With r²SCAN, we obtain for Na$_4$Tl$_4$Al$_6$Si$_6$O$_{24}$BrF(201) surface (P23) (remark: perhaps lowered by a distortion) an E$_{surf}$ of 1.17 J/m^2.
With r2SCAN0, we obtain for Rb$_2$HfO$_3$ (Cmcm) a calculated E$_g$^dir of 6.24 eV, a density of 5.75 g/cm³ and an energy relative to the most stable decomposition products of -48 meV per atom.
With ensemble Monte Carlo (on r2SCAN's valleys corrected by HSE06, with an input set by hand), we obtain for InGaSe$_3$ (Cmc2$_1$) (bands: hse06, direction: fastest, kelvin: 300, field: 100, length: 50, height: 0.8) (remark: with an input chosen by hand) an average electron transit velocity for the first 50 nm traveled in a 100 kV/cm field of 1.89 10⁷ cm/s and a μ$_e$ along the field (Monte Carlo) of 520 cm2/V·s.
With r2SCAN+rVV10, we obtain for ZrI$_2$ (P6$_3$/mmc) a net magnetic moment μ of 0.00 μB per atom.